DFT results

Q: What does DFT-r2SCAN give for the (010) surface of La5Bi4Se (space group Immm)?
A: The hydrogen adsorption energy calculated with the r²SCAN functional is -0.31 eV, the adsorption energy of NH2 calculated with the r²SCAN functional is -1.22 eV and the atomic hydrogen adsorption energy minus NH2 adsorption energy from the r²SCAN meta-GGA is 0.90 eV.

Task: estimate the DFT-r2SCAN result for a (100)-oriented surface of RbAg4In8 (space group I4/mmm, no. 139) (slab: large).
Answer: hydrogen adsorption energy calculated with the r²SCAN functional 0.02 eV

Q: What does DFT-r2SCAN give for a (001)-oriented surface of ZrTaSb (space group I4/mmm, no. 139)?
A: The hydrogen adsorption energy calculated with the r²SCAN functional is 0.20 eV, the adsorption energy of OH calculated with the r²SCAN functional is -1.285 eV and the atomic hydrogen adsorption energy minus OH adsorption energy from the r²SCAN meta-GGA is 1.49 eV.

Q: What does DFT-r2SCAN give for a (111)-oriented surface of Nb (niobium) (space group Im-3m, no. 229) (slab: large)?
A: The hydrogen adsorption energy calculated with the r²SCAN functional is -0.73 eV.

Q: What does DFT-r2SCAN give for the (101) surface of CoNiSi4 (space group P4/mmm)?
A: The hydrogen adsorption energy calculated with the r²SCAN functional is -0.33 eV, the oxygen adsorption energy calculated with the r²SCAN functional is 0.28 eV and the r2SCAN-calculated ΔΔE_ads(H − O) is -0.62 eV.

Q: What does DFT-r2SCAN give for a (001)-oriented surface of MgCu6Al6 (space group Immm, no. 71)?
A: The hydrogen adsorption energy calculated with the r²SCAN functional is -0.268 eV.

Q: What does DFT-r2SCAN give for a (103)-oriented surface of LiTa2N3 (space group Immm, no. 71)?
A: The hydrogen adsorption energy calculated with the r²SCAN functional is -0.12 eV.

Q: What does DFT-r2SCAN give for a (113)-oriented surface of FeNi9Ga2 (space group P4/mmm, no. 123)?
A: The hydrogen adsorption energy calculated with the r²SCAN functional is -0.80 eV, the adsorption energy of CO calculated with the r²SCAN functional is -1.86 eV and the atomic hydrogen adsorption energy minus CO adsorption energy from the r²SCAN meta-GGA is 1.06 eV.

Q: What does DFT-r2SCAN give for a (001)-oriented surface of ZrNbCu (space group P4/nmm, no. 129)?
A: The hydrogen adsorption energy calculated with the r²SCAN functional is -0.74 eV, the adsorption energy of OH calculated with the r²SCAN functional is -1.381 eV and the atomic hydrogen adsorption energy minus OH adsorption energy from the r²SCAN meta-GGA is 0.65 eV.

Q: What does DFT-r2SCAN give for the (111) surface of Zr3In (space group Pm-3m)?
A: The hydrogen adsorption energy calculated with the r²SCAN functional is -1.34 eV.

Q: What does DFT-r2SCAN give for the (110) surface of HfZrN2 (space group P4/mmm)?
A: The hydrogen adsorption energy calculated with the r²SCAN functional is -0.61 eV.

Task: estimate the DFT-r2SCAN result for a (001)-oriented surface of Pd5AuTe (space group P4/mmm, no. 123).
Answer: hydrogen adsorption energy calculated with the r²SCAN functional -0.48 eV, adsorption energy of CO calculated with the r²SCAN functional -1.723 eV and atomic hydrogen adsorption energy minus CO adsorption energy from the r²SCAN meta-GGA 1.25 eV

Task: estimate the DFT-r2SCAN result for the (112) surface of TiFePd6 (space group P4/mmm).
Answer: hydrogen adsorption energy calculated with the r²SCAN functional -0.71 eV, adsorption energy of CO calculated with the r²SCAN functional -1.499 eV and atomic hydrogen adsorption energy minus CO adsorption energy from the r²SCAN meta-GGA 0.79 eV

Task: estimate the DFT-r2SCAN result for a (110)-oriented surface of CsCl-type LuRh.
Answer: hydrogen adsorption energy calculated with the r²SCAN functional -0.95 eV, sulfur adsorption energy calculated with the r²SCAN functional -2.585 eV and r2SCAN-calculated ΔΔE_ads(H − S) 1.64 eV

Q: What does DFT-r2SCAN give for a (11-21)-oriented surface of TbPdTl (space group P-62m, no. 189)?
A: The hydrogen adsorption energy calculated with the r²SCAN functional is -0.63 eV, the sulfur adsorption energy calculated with the r²SCAN functional is -2.564 eV and the r2SCAN-calculated ΔΔE_ads(H − S) is 1.94 eV.

Q: What does DFT-r2SCAN give for the (20-1) surface of Sc5Te8 (space group C2/m)?
A: The hydrogen adsorption energy calculated with the r²SCAN functional is 0.12 eV, the adsorption energy of NH2 calculated with the r²SCAN functional is -0.75 eV and the atomic hydrogen adsorption energy minus NH2 adsorption energy from the r²SCAN meta-GGA is 0.87 eV.